DFT results

Nb2Cu3Al (P63/mmc), (10-10) surface, 12.8 Å film by HSE12s -> theoretical energy gap 0.00 eV
ordered In0.25Ga0.75N (R3m), C_N (site 3 of 4), 25% C doping by DFT (r2SCAN) -> cell length a 3.251 Å, c-axis lattice parameter 33.16 Å, mean dopant–neighbour distance over the 4 closest atoms 2.118 Å, relative variation of the volume per atom 1.566 %
KMgAuSe2 (P2/c), V_Mg[0], 30-atom supercell by DFT (r2SCAN) -> mean radial displacement of the defect's first coordination shell (positive outward) -0.061 Å, largest host-atom relaxation distance 0.924 Å
MnAu6Ag2 (C2/m) by MS-B86bl -> magnetic moment per atom 0.50 Bohr magnetons per atom
La5Ag2Zn (I4/mcm), V_La[0] (14-fold site), supercell size: 32 atoms, reference: pure elements by r²SCAN+SOC (remark: doubtful: it includes the strain energy of another functional's geometry) -> formation energy E_f 1.34 eV
Sc2C (P-3m1), vanadium replacing scandium, sublattice concentration 1/18 by DFT (PBEsol) -> ΔE_sub 0.59 eV
LuHCl, V_Cl[0] in a sheet, supercell size: 24 atoms, reference: pure elements by vdW-DF2 (remark: doubtful: it includes the strain energy of another functional's geometry) -> formation energy E_f 3.93 eV
Na2CdTiO4 (I-4) by MACE-MPA-0 (machine-learned potential) -> frequency of the lowest Γ-point optical mode (negative values denote imaginary frequencies) 119.2 cm-1
IrSi (P21/c), (100) face, t_film = 12.6 Å by hybrid DFT (HSE06) -> electronic DOS in a window of about ±0.2 eV centered on the Fermi energy 0.229 states/eV per atom
La4BiAs2 (P21/m), P_As, sublattice concentration 1/8 by DFT (r2SCAN) -> cell length a 4.433 Å, b-axis lattice constant 14.56 Å, c-axis lattice parameter 7.506 Å, mean dopant–neighbour distance over the 6 closest atoms 2.975 Å, relative variation of the volume per atom -0.551 %
Ga15Al9Se12P2S10 (Cm), far pair by HSE06+D3(BJ) -> theoretical largest gap near EF 0.765 eV, theoretical occupied-unoccupied gap 0.000 eV
Sr3Mg2Au4Ga2 (P-3m1) by DFT (r2SCAN) -> cell length a 4.502 Å, c-axis lattice parameter 16.09 Å
Zr2ZnIn, (100)-oriented film, ~11 Å slab cut parallel to {110} of the tetragonal parent structure, with Sn occupying the outermost In sites by DFT (r2SCAN) -> workfunction 3.86 eV
ScRh6As4 (P-6m2) by HSE03 -> electronic DOS in a window of about ±0.4 eV centered on the Fermi energy 0.435 states/eV per atom
Ba5Al6 (P-6m2), neutral Ba vacancy (16-fold site), 33-atom cell by DFT (PBEsol) -> electronic DOS in a window of about ±0.4 eV centered on the Fermi energy 0.738 states/eV per atom
BaCaNi4Ge2 (P-6m2), (11-20) face, t_film = 4.1 Å by DFT (PBEsol) -> workfunction 3.44 eV
MnPt4Zn3 (Pmmm) by r²SCAN+rVV10 -> formation enthalpy -0.65 eV/atom
KGaPo2 (I4/mcm), (101) face, t_film = 5.5 Å by hybrid DFT (HSE06) -> E_surf 0.11 J m⁻²
Fe5Co3PdNi (P4mm) by DFT (r2SCAN) (remark: doubtful: it relaxed to a cell whose proportions differ from the given one's by over 8%) -> single-crystal elastic constant C13 177.5 GPa, single-crystal elastic constant C33 214.4 GPa, single-crystal elastic constant C44 125.1 GPa, largest local spin magnetic moment μ_spin 3.235 μ_B, Poisson's ratio (Voigt–Reuss–Hill average) 0.345, longitudinal acoustic velocity (polycrystalline average) 5.634 km/s
TiTa6W (Pm-3), Zr_W, sublattice concentration 1/4 by r²SCAN+SOC -> electronic DOS in a window of about ±0.4 eV centered on the Fermi energy 0.942 states/eV per atom
RbMg4As3 (P4/mmm) by hybrid DFT (HSE06) -> theoretical energy gap 1.74 eV
Ti2Ge, (10-10) film, about 12 Å thick by mBEEF -> workfunction 4.21 eV
Fe2CoB2 (P4/mbm), (101) surface, 3.8 Å film by DFT (PBEsol) -> electronic DOS in a window of about ±0.2 eV centered on the Fermi energy 0.853 states/eV per atom, electron spin polarization in an energy window around EF -29.48 %, largest local spin magnetic moment μ_spin 2.179 μ_B
RbC3O3 (C2/m), V_C[0] (site 2 of 2), 28-atom supercell by hybrid DFT (HSE06) -> theoretical largest gap near EF 2.303 eV, theoretical occupied-unoccupied gap 1.395 eV